First-principles data

Q: What does PET-OMat-S (machine-learned potential) give for Hf4ZrRh in P4/mmm?
A: The elastic constant C44 is 58.65 GPa, the Poisson's ratio (Hill average) is 0.319, the longitudinal speed of sound in a polycrystal is 3.714 km/s, the transverse speed of sound in a polycrystal is 1.913 km/s and the elastic Debye temperature is 231.9 K.

Q: What does r²SCAN give for BeNa2SnS4 in I-4?
A: The mean electron mass is 0.41 electron masses.

Q: What does GFN1-xTB (tight binding) give for ordered InP0.2As0.8 in Imm2 (remark: without LO-TO splitting)?
A: The top optical phonon is 331 cm⁻¹.

Q: What does PET-MAD-S 1.6 (machine-learned potential) give for CuY3N in Pm-3m?
A: The lowest optical phonon at the zone centre (negative if imaginary) is 49.20 cm⁻¹.

Q: What does SevenNet-0 (machine-learned potential) give for RuRh4Ti5 in P4/mmm (remark: doubtful: it relaxed to a cell whose proportions differ from the given one's by over 8%)?
A: The volume is 15.0 Å³ per atom.

Task: estimate the HISS result for LaAg2Ga2 in I4/mmm.
Answer: density of states within about 0.2 eV of the Fermi level 0.389 states/eV per atom

Task: estimate the HSE06 result for Mg2ZnC3N6 in C2/m (remark: doubtful: it includes the strain energy of another functional's geometry).
Answer: energy of mixing from MgCN2 and ZnCN2 in the R-3m structure 0.415 meV/atom

Task: estimate the HSE06 result for Ta2NbSiC4 in P3m1.
Answer: elastic constant C33 391.1 GPa, elastic constant C44 61.26 GPa, Poisson's ratio (Hill average) 0.328, longitudinal speed of sound in a polycrystal 6.295 km/s, transverse speed of sound in a polycrystal 3.187 km/s and elastic Debye temperature 451.6 K

Task: estimate the PET-MAD-S 1.6 (machine-learned potential) result for Cd2ZnSeTe2 in Cmc21.
Answer: shear modulus (Hill average) 16.75 GPa, Young's modulus (Hill average) 44.54 GPa, Poisson's ratio (Hill average) 0.330, longitudinal speed of sound in a polycrystal 3.416 km/s, transverse speed of sound in a polycrystal 1.721 km/s and elastic Debye temperature 183.8 K

Task: estimate the r²SCAN result for TaRuCoMg in F-43m (remark: doubtful).
Answer: resistivity at 300 K 16.7 μΩ cm

Q: What does HSE06 give for CoB in P63/mmc (in the unit cell of IrB)?
A: The density of states within about 0.2 eV of the Fermi level is 0.413 states/eV per atom, the spin polarisation near the Fermi level is -47.25 % and the largest spin moment on one atom is 1.702 μB.

Task: estimate the SevenNet-0 (machine-learned potential) result for MoPt5 in Cmmm.
Answer: shear modulus (Hill average) 50.96 GPa, Young's modulus (Hill average) 142.8 GPa, Poisson's ratio (Hill average) 0.401, longitudinal speed of sound in a polycrystal 4.041 km/s, transverse speed of sound in a polycrystal 1.642 km/s and elastic Debye temperature 221.1 K

Task: estimate the PBEsol result for ScTiZr6Cu4 in I4mm.
Answer: lowest optical phonon at the zone centre (negative if imaginary) 74.88 cm⁻¹

Q: What does PBEsol give for Ag2CrInO4 in C2/m (remark: not the ground state)?
A: The mean distance from the Ag site to its 2 nearest neighbours is 2.067 Å.

Q: What does r²SCAN give for Ni2GaAl in Fm-3m?
A: The density is 7.541 g/cm³, the mean distance to the nearest neighbour is 2.483 Å, the lattice constant a is 5.735 Å and the mean distance from the Ni site to its 8 nearest neighbours is 2.483 Å.

Q: What does DD-RSH-CAM give for Sr3Ga3Ge2SbO14 in P321 (+3% biaxial strain in (0001), no Poisson relaxation)?
A: The theoretical smallest direct gap is 6.928 eV.

Task: estimate the PBEsol result for ScGaAl2N4 in P3m1 (under 6 GPa) (remark: without LO-TO splitting).
Answer: top optical phonon 785 cm⁻¹

Task: estimate the r²SCAN result for Na3RbAg2Bi2 in Pm (remark: doubtful).
Answer: hole mass (harmonic mean over directions) 0.526 m_e

Task: estimate the evGW@r²SCAN result for Rb2NaLiTe2 in P-4m2.
Answer: theoretical band gap 4.33 eV

Task: estimate the SevenNet-0 (machine-learned potential) result for CuPt7Ge2 in Cm (remark: without LO-TO splitting).
Answer: top optical phonon 221 cm⁻¹

Task: estimate the optB86b-vdW result for NbCoNiAl in F-43m.
Answer: density of states within about 0.2 eV of the Fermi level 1.006 states/eV per atom, mean Fermi velocity 2.112 10⁵ m/s, spin polarisation near the Fermi level -22.86 % and largest spin moment on one atom 0.506 μB

Q: What does r²SCAN give for YCuSTe in R-3m?
A: The energy of formation is -1.32 eV per atom.

Q: What does PET-OMAD-S (machine-learned potential) give for HfTa2NbC4 in Pmmm?
A: The shear modulus (Hill average) is 155.0 GPa, the Young's modulus (Hill average) is 392.6 GPa, the Poisson's ratio (Hill average) is 0.266, the longitudinal speed of sound in a polycrystal is 6.218 km/s, the transverse speed of sound in a polycrystal is 3.509 km/s and the elastic Debye temperature is 518.9 K.

Q: What does PBEsol give for HfTiSi2C4 in P3m1 (remark: doubtful)?
A: The mean electronic relative permittivity is 12.84 and the long-wavelength refractive index (mean over directions) is 3.583.